Computed values

According to r2SCAN+rVV10, the (100) surface of CaMnF6 (space group C2/m) (11.7 Å film) has a maximum local spin moment of 2.550 μB.
According to PET-OMat-S (machine-learned potential), orthorhombic Co$_{3}$IrAlGa$_{3}$ (space group Pmmm, #47) has a formation energy of -0.37 eV/atom.
According to PBEsol, the (110) surface of Hf2FeCu (space group Fm-3m) (8.9 Å film) has a DOS within ~0.2 eV of E$_{F}$ of 0.810 states/eV per atom and a maximum local spin moment of 0.000 μB.
At the r2SCAN level, the (100) face of tetragonal YRh$_{2}$Ga$_{2}$ (space group P4/nmm, #129) (6.3 Å slab) shows a DOS within ~0.2 eV of E$_{F}$ of 0.441 states/eV per atom.
According to vdW-DF2, ScRu2CP (space group Cmcm) (remark: doubtful: it includes the strain energy of another functional's geometry) has a formation energy of -0.48 eV/atom.
At the optB86b-vdW level, orthorhombic Sn$_{3}$Ge$_{2}$ (space group Imma, #74) shows a DOS within ~0.4 eV of E$_{F}$ of 0.143 states/eV per atom.
According to PET-OMat-S (machine-learned potential), monoclinic Fe$_{12}$GaSn (space group P2/m, #10) has a G$_{VRH}$ of 66.38 GPa, a Young's modulus E in the Hill approximation of 170.7 GPa, a highest phonon frequency at q = 0 for the cell used in the calculation of 289.7 1/cm, a Fe$_{6}$Ga–Fe$_{6}$Sn mixing energy (R$\bar{3}$m endmembers as reference) of 4.453 meV atom⁻¹, a Poisson's ratio (Hill) of 0.286 and a polycrystalline P-wave velocity of 5.160 km/s.
At the PBEsol+D3(BJ) level, AgBC4P4 (space group P-43m) shows an effective mass of electrons of 1.88 m0.
According to PBEsol, the (100) face of monoclinic Ba$_{2}$Mg$_{6}$In (space group C2/m, #12) (10.6 Å slab) has a calculated band-gap energy of 0.00 eV.
At the HSE06 level, the (110) face of monoclinic LaTl$_{5}$Te$_{4}$ (space group C2/m, #12) (8.9 Å slab) shows an average nearest-neighbor distance of 3.140 angstrom, a slab thickness between the outermost nuclei of 8.107 angstrom and a smallest interatomic separation of 3.026 angstrom.
At the r2SCAN level, the (100) face of monoclinic ZrVSe$_{4}$ (space group P2$_{1}$, #4) (11.1 Å slab) (remark: doubtful: the cells may differ in a second way, such as a distortion that only some of them made, so their differences needn't come from the stated change) shows a workfunction of 5.60 eV.
At the HSE06 level, Bi substituting for Ge in SrMgGe (space group Pnma) (1 in 8) shows a calculated widest band gap in the vicinity of the Fermi level of 0.433 eV and a calculated occupied-unoccupied gap of 0.000 eV.
At the AM05 level, a neutral B interstitial in TaV2Mn3 (space group P4/mmm) (24-atom cell) shows a DOS within ~0.4 eV of E$_{F}$ of 0.628 states/eV per atom.
According to HSE06, the (110) surface of NiAu4Ag (space group P4/mmm) (8.1 Å film) has a workfunction of 4.83 eV.
According to PBEsol, the Ge$_\text{In}$ defect in tetragonal BaMgPt$_{2}$In (space group I$\bar{4}$m2, #119) (1-in-5 replacement) has a substitution energy E$_{sub}$ of -0.16 eV.
According to HSE06, a neutral Ga vacancy in SrGa2Al6 (space group P4/mmm) (36-atom cell) (remark: doubtful) has a DOS within ~0.4 eV of E$_{F}$ of 0.331 states/eV per atom.
According to PET-OMAD-S (machine-learned potential), the neutral V$_\text{Pb}$ defect in rhombohedral Pb$_{2}$CdSnSe$_{4}$ (space group R$\bar{3}$m, #166) (32-atom supercell, referenced to the pure elements) has a ΔE$_{f}$ of 1.31 eV.
At the PBEsol level, monoclinic MgCoF$_{5}$ (space group C2/c, #15) (remark: not the ground state) shows a maximum local spin moment of 3.052 μB.
According to r2SCAN, tetragonal Zr$_{2}$Ge (space group P4/nmm, #129) has a DOS within ~0.2 eV of E$_{F}$ of 0.635 states/eV per atom.
At the PBEsol level, tetragonal SmMoO$_{4}$ (space group I4$_{1}$/amd, #141) shows a formation energy of -2.57 eV/atom.
According to r2SCAN, the (100) face of monoclinic SrMg$_{2}$Bi$_{2}$ (space group C2/m, #12) (9.8 Å slab) has a calculated band-gap energy of 0.00 eV.
At the PBEsol level, the (110) face of tetragonal Zr$_{4}$CN (space group I4$_{1}$md, #109) (10.8 Å slab) shows a DOS within ~0.2 eV of E$_{F}$ of 0.771 states/eV per atom.
At the PET-MAD-S 1.6 (machine-learned potential) level, the Ga$_\text{Al}$ defect (site 1 of 2) in tetragonal HfZrPd$_{2}$Cu$_{2}$Al$_{2}$ (space group P$\bar{4}$m2, #115) (1-in-8 replacement) shows a substitution energy E$_{sub}$ of 0.32 eV.
According to HSE06, the (110) surface of BaCaAu2 (space group Fm-3m) (8.0 Å film) (remark: doubtful: it includes the strain energy of another functional's geometry) has a surface formation energy of 0.43 J/m².
At the r2SCAN level, a film, in (110) orientation, of Ir$_{4}$Co$_{5}$ (film thickness ~11 Å, {100}-oriented with respect to the parent cubic axes, Ru in place of the outermost Co) shows a DOS within ~0.2 eV of E$_{F}$ of 1.261 states/eV per atom, a spin polarization P close to the Fermi level of -20.23 % and a maximum local spin moment of 1.944 μB.
According to rMS-RPBEl, monoclinic Sn$_{6}$Ge$_{9}$Si (space group Cm, #8) has a DOS within ~0.4 eV of E$_{F}$ of 0.114 states/eV per atom.
According to r2SCAN, the Cr$_\text{Mn}$ defect in monoclinic LaMnF$_{5}$ (space group C2/c, #15) (1-in-4 replacement) (remark: not the ground state) has a net spin magnetic moment per cell of 19 μB and a maximum local spin moment of 4.366 μB.
According to r2SCAN+SOC, the (10$\bar{1}$0) face of hexagonal Pd$_{6}$Ge$_{2}$Sb (space group P$\bar{6}$2m, #189) (18.5 Å slab) has a workfunction of 4.60 eV.
At the rev-vdW-DF2 level, Co substituting for W in 2H-WS2 (space group P63/mmc) (1 in 8) (remark: doubtful: the moment doesn't fit the electron count, so bands are partly filled on this k-mesh) shows a calculated occupied-unoccupied gap of 0.000 eV.
At the MACE-MPA-0 (machine-learned potential) level, the neutral Vac$_\text{Au}$ defect (next to 8 Au and 4 V) in tetragonal VAu$_{6}$Ag (space group P4/mmm, #123) (32-atom supercell, referenced to the pure elements) shows a ΔE$_{f}$ of 0.76 eV.
At the PBEsol level, the Al$_\text{Sn}$ defect in monoclinic La$_{5}$Sn$_{2}$O$_{12}$ (space group C2/m, #12) (1-in-4 replacement) shows a substitution energy E$_{sub}$ of -1.23 eV.
According to r2SCAN, the (001) face of cubic RhSbS (space group P2$_{1}$3, #198) (9.0 Å slab) has a calculated smallest direct gap of 0.470 eV.